Simulation summary

| formula | space group | theory | remark | E_form [eV/atom] |
|---|---|---|---|---|
| YInI6 (yttrium indium iodide) | #5 | MS1 | doubtful: it includes the strain energy of another functional's geometry | -1.11 |
| KAl2NbO6 (potassium aluminum niobium oxide) | #15 | r2SCAN meta-GGA | doubtful: it includes the strain energy of another functional's geometry | -2.92 |
| zinc tantalate (ZnTa2O6) | #136 | MACE-MPA-0+D3(BJ) (machine-learned potential) | - | -2.73 |
| HfTiN2 | C2/m | PET-OMat-S (machine-learned potential) | - | -1.78 |
| Zr3O (zirconium oxide) | #163 | DFT-LDA | doubtful: it includes the strain energy of another functional's geometry | -1.58 |
| Hf8Zr3TiN4 (hafnium zirconium titanium nitride) | #12 | PET-MAD-S 1.6 (machine-learned potential) | - | -0.96 |
| CsZnInP2 (cesium zinc indium phosphide) | #12 | HSE06 hybrid DFT | - | -0.41 |
| RhBiS2 | R-3m | HSE06 hybrid DFT | - | -0.53 |
| intermetallic Nb5Al3 | #140 | HSE06 hybrid DFT | doubtful: it includes the strain energy of another functional's geometry | -0.35 |
| intermetallic Rh4Pt5 | #139 | mBEEF | - | -0.04 |
| Ge4Se3Te | #11 | r2SCAN+rVV10 | - | -0.15 |
| Y3CuGa2Al3 | P-62m | vdW-DF2 | doubtful: it includes the strain energy of another functional's geometry | -0.54 |